DFT results

crystal, system, functional, remark, result
β-silicon nitride, "Si-site vanadium, charge 0, spin 1/2, about Cs symmetry, nucleus: Si with 4 N at 1.71 to 1.74 Å, 2.96 Å from the atom with the most spin, mean of 2 alike", PBEsol on HSE06 geometries, the isotropic part lacks core polarization, isotropic hyperfine interaction with the ²⁹Si nucleus -30.9 MHz; ²⁹Si dipolar hyperfine coupling T (A∥ = a_iso + 2T) -1.95 MHz
monoclinic-phase (001) HfO2 on top of a-SiO2, added F atom (bonded to 1 Si at 1.67 Å; 1.5 Å into the amorphous SiO2 from the interface) at an O vacancy with added 2 F (charge -2; 0.2 Å into the amorphous SiO2 from the interface) in a stack, PBEsol ΔSCF on HSE06 geometries, atoms' shifts narrowly missed their lab check; one small model of the interface; atoms move off their sites, "core-level F 1s binding energy (from the valence band maximum of monoclinic HfO2, calibrated to one measured line) 681.36 eV"